First-principles data

a-InGaZnO$_4$ (cooling rate 3 K/ps), O atom (bonded to 1 In, 1 Ga and 2 Zn; to 1 In, 1 Ga and 1 Zn without the defect; 2.81 Å from the defect) at interstitial H (charge -1; as a hydroxyl; nearest metals Ga at 2.4 Å, Zn at 2.6 Å, Ga at 2.6 Å, In at 2.7 Å and In at 2.9 Å) / r²SCAN (remark: not checked against measurements; a learned potential made the glass; metals trap two of the electrons, and in HSE06 such forms are almost never as stable as charge +1; includes a lasting rearrangement of the glass; without the cell's charged background, about 0.2 eV higher per unit of positive charge; with the core hole its sign may differ) / initial-state O 1s binding-energy shift (relative to its element's mean in the defect-free film): -0.16 eV / initial-state O 1s binding-energy shift (relative to the same atom without the defect): 0.20 eV